crystal	symmetry	theory	E_f [eV/atom]
orthorhombic titanium niobium boride Ti₂NbB₄	Imm2	DFT (r2SCAN)	-0.98